Computed values

GeSiN₂O (P2₁), (100) face, 19.2 Å thick film by DFT-LDA => electron affinity (EA) 4.14 eV